CaF2-type NiSi2, neutral Si on the Ni site, Ni-rich limit, 24-atom supercell | LDA (remark: doubtful: it includes the strain energy of another functional's geometry) | formation energy 3.61 eV
trigonal ordered InTe0.25Se0.5S0.25 in P3m1, neutral S on the Te site, relative to the pure elements, supercell of 32 atoms | PBE+D3 (remark: doubtful: it includes the strain energy of another functional's geometry) | formation energy -0.79 eV
monoclinic ordered W0.5Mo0.5Te2 in P21/m, neutral W-site vacancy, relative to the pure elements, supercell of 24 atoms | optB88-vdW (remark: doubtful: it includes the strain energy of another functional's geometry) | formation energy 1.31 eV
orthorhombic Fe3Mn3Ge2 in Amm2, neutral Fe on the Ge site (site 2 of 2), relative to the pure elements, supercell of 32 atoms | PET-OMat-S (machine-learned potential) | formation energy 1.03 eV
trigonal Zn3Hg3Se3Te2S in P31m, neutral Hg on the Zn site, relative to the pure elements, supercell of 36 atoms | PBE | formation energy 0.85 eV
orthorhombic ordered Si0.5Ge0.5 in Imm2, neutral Ge-site vacancy (site 2 of 5), Si-rich limit, 30-atom supercell | PBEsol | formation energy 2.85 eV
hexagonal ZnKP in P63/mmc, neutral K-site vacancy, (0001) biaxial strain ε = -1%, 24-atom cell, relative to the pure elements | PBE | formation energy 1.61 eV
half-Heusler BiNiY, neutral Bi on the Y site, relative to the pure elements, supercell of 24 atoms | PET-OMat-S (machine-learned potential) | formation energy 2.87 eV
CoNi2Si6 in Immm, neutral Ni vacancy, 36-atom cell, from the pure elements | PET-OMat-S (machine-learned potential) | formation energy 2.48 eV
Cd3S2Se in P31m, neutral Se vacancy, 36-atom cell, from the pure elements | PBEsol | formation energy 2.60 eV
cubic ordered V3Ge0.5Si0.5 in Pm-3, neutral Si-site vacancy, relative to the pure elements, supercell of 32 atoms | PW91 (remark: doubtful: it includes the strain energy of another functional's geometry) | formation energy 4.85 eV
CoNiSi4 in P4/mmm, neutral Co vacancy, 24-atom cell, from the pure elements | vdW-DF (remark: doubtful: it includes the strain energy of another functional's geometry) | formation energy 2.35 eV